Task: estimate the r2SCAN meta-GGA result for Cu4Ni15Cr [P4/mmm].
Answer: states at the Fermi level 0.89 per eV per atom

Q: What does r2SCAN meta-GGA give for AlRu2Ce2 [Cmce]?
A: The states at the Fermi level is 1.17 per eV per atom.